{"formula": "alpha-alumina", "sg": "R-3c, #167", "case": "V_O–Zn_Al pair, charge -1, atom: Zn with 4 O at 2.03 to 2.35 Å and 2 Al at 2.58 to 2.61 Å, part of the defect", "xc": "r2SCAN ΔSCF", "remark": "such values missed their lab check, which had only other elements", "Zn 2p core-level shift with respect to Zn_Al in the -1 charge state [eV]": 0.34, "initial-state contribution to the Zn 2p core-level shift relative to substitutional Zn on the Al site in charge state -1 [eV]": 1.18, "core-hole screening contribution to the Zn 2p binding-energy shift with respect to substitutional Zn_Al with charge -1 [eV]": -0.84}